{"formula": "Fr₃Bi₂Cl₉", "sg": "P3̄m1, no. 164", "case": "neutral vacant chlorine site, site 6i at 0.17 0.83 0.66, Cl-rich", "xc": "r²SCAN+rVV10", "formation energy [eV]": 2.91}
{"formula": "Cd2SnGeP4", "sg": "I-4", "case": "neutral Ge vacancy, Ge-rich", "xc": "r2SCAN", "remark": "ends as P on Ge's site beside a vacancy of P", "formation energy [eV]": 1.63}